DFT results

We ran HSE06 on r²SCAN geometries on an O atom (neighbours Ga at 1.86 Å (which has 5 O), Ga at 1.88 Å (5 O), Zn at 1.89 Å (4 O); 2.9 Å from the defect) at an O vacancy holding one H (charge -1; as H on metal; the missing O was bonded to 1 In, 2 Ga and 1 Zn; nearest metals Zn at 1.8 Å, Ga at 2.2 Å, Ga at 2.4 Å, In at 2.5 Å and Ga at 2.9 Å) in amorphous InGaZnO4 (remark: such values missed their lab check; a learned potential made the glass; it may ionize in a larger cell; metals trap two of the electrons, and in HSE06 such forms are almost never as stable as charge +1; includes a lasting rearrangement of the glass) and found that its ¹⁷O quadrupolar coupling constant C_Q is 4.05 MHz and its η<sub>Q</sub> is 0.31.